Calculated properties

| Formula | Symmetry | Functional | NN Mn–Cl separation [Å] | NN Sn–Cl separation [Å] | NN Tl–Cl separation [Å] |
|---|---|---|---|---|---|
| TlMnSnCl5 | C2/c | r2SCAN+U+rVV10 | 2.37 | 2.73 | 3.05 |